Simulation summary

With HISS, we obtain for O vacancy with added H near the amorphous HfO<sub>2</sub>/amorphous In<sub>3</sub>GaZn<sub>2</sub>O<sub>8</sub> interface (d<sub>int</sub> = 2.9 Å (in a-In<sub>3</sub>GaZn<sub>2</sub>O<sub>8</sub>, from interface #1)) (remark: one site in one model; includes a wider rearrangement of the stack; a lower structure may be missing; the passivant doesn't stay bonded at the defect; its depth differs with its charge; not checked against measurements) a passivation reaction energy (negative if exothermic) exchanging atoms with H2 molecules (Fermi level at mid-gap of amorphous In3GaZn2O8) of -1.57 eV.

Calculations on O vacancy with added H near the amorphous SiO<sub>2</sub>/amorphous InGaZnO<sub>4</sub> interface (d<sub>int</sub> = 5.6 Å (in a-SiO<sub>2</sub>, from interface #1)) with HISS (remark: one site in one model; the passivant doesn't stay bonded at the defect; an unsure charge correction; its depth differs with its charge; not checked against measurements) yield a passivation reaction energy (negative if exothermic) exchanging atoms with H2 molecules (Fermi level at mid-gap of amorphous InGaZnO4) of -1.91 eV.